First-principles data

With r2SCAN, we obtain for Ga₂LuScO₆ (Cm) a m_e* of 0.37 m_e.
With PBE, we obtain for CdMgMo2O8 (P2) a m_e* of 1.59 m_e.
With PBE, we obtain for CsKSnCl₆ (F4̄3m) a m_e* of 0.59 m_e.
Calculations on Ga₃AsPN (P2₁) with r²SCAN+rVV10 yield a m_e* of 0.13 m_e.
Calculations on Cs₂AlGaS₄ (C2) with PBEsol yield a m_e* of 0.36 m_e.
Calculations on MgCd₂Cl₆ (P3̄1m) with WC+SOC yield a m_e* of 0.39 m_e.
With AM05, we obtain for Hf₂Ge₃SiN₈ (Pm) a m_e* of 0.34 m_e.
Calculations on a sheet of SnGeSe2 (P21/m) (1 layer) with LDA yield a m_e* of 0.22 m_e.
With rev-vdW-DF2, we obtain for WMoSe₃Te (Pmn2₁) (remark: doubtful) a m_e* of 0.46 m_e.
Calculations on Al₃InSb₃As (R3m) with PBE yield a m_e* of 0.14 m_e.
Calculations on a sheet of BiSbTe3 (R3m) (1 layer) with PBEsol+D3(BJ) yield a m_e* of 0.09 m_e.
With r2SCAN, we obtain for K₂AlInTe₄ (I4̄2m) a m_e* of 0.32 m_e.
Calculations on GaAlIn2O6 (Pm) with PBE yield a m_e* of 0.20 m_e.
Calculations on GeSiO₄ (C2) with PW91 yield a m_e* of 0.63 m_e.
With PBE, we obtain for Sc₂GaAlO₆ (R3) a m_e* of 0.54 m_e.
Calculations on a sheet of In₂TeSe (C2/m) (1L) with r²SCAN+D3(BJ) yield a m_e* of 0.45 m_e.
With mBJ, we obtain for Cd₅HgS₃Te₂Se (Pm) a m_e* of 0.17 m_e.
Calculations on rorisite (CaFCl) (P4/nmm) with PBE+D4 yield a m_e* of 0.71 m_e.
Calculations on MgZnSnO₄ (Imma) with LDA yield a m_e* of 0.23 m_e.
With r²SCAN+D3(BJ)-ATM, we obtain for Li₃Al₂GaO₆ (C2/m) a m_e* of 0.54 m_e.
Calculations on Zn3SeTe2 (Imm2) with PBEsol yield a m_e* of 0.08 m_e.
With PBE, we obtain for a sheet of CdI2-type germanium(II) iodide (4L) a m_e* of 0.22 m_e.
With PBEsol, we obtain for InGa₅As₂P₄ (P1) a m_e* of 0.11 m_e.
Calculations on YGa₂AlN₄ (P2/m) with LAK yield a m_e* of 0.19 m_e.
With PBE, we obtain for Ag₂TaNbO₆ (C2) a m_e* of 0.74 m_e.
With PBEsol, we obtain for ZnGeHfSnO₆ (R3) a m_e* of 0.60 m_e.
Calculations on HfSnGe₂Si₄O₁₆ (C2) with PBEsol yield a m_e* of 0.75 m_e.
With LDA, we obtain for Hf₄ZrSe₁₀ (C2/m) (remark: doubtful: the gap is so narrow that the bands may be inverted) a m_e* of 0.42 m_e.
With rSCAN, we obtain for ZrTiSi₂O₈ (Pm) (remark: doubtful) a m_e* of 2.75 m_e.
Calculations on Sr2TiHfO6 (I4/m) with PBEsol (remark: doubtful) yield a m_e* of 0.78 m_e.
With PBE, we obtain for Al₄SbAs₃ (P4̄3m) a m_e* of 0.13 m_e.
With PBE, we obtain for Na₂LiBi₃S₆ (C2/m) a m_e* of 0.25 m_e.